Computed values

| formula | case | functional | remark | quadrupole coupling C_Q of ¹⁷O [MHz] |
|---|---|---|---|---|
| amorphous multicomponent oxide with In, Ga and Zn cations in a mole ratio of 1:2:1 | O atom (bonded to 1 In and 2 Ga; 3.81 Å from the defect) at interstitial H (charge +1; as a hydroxyl; nearest metals Zn at 2.5 Å, Zn at 2.5 Å, Zn at 2.5 Å, Ga at 3.2 Å and Ga at 3.2 Å) | HSE06 on r2SCAN geometries | such values missed their lab check; a learned potential made the glass | 5.78 |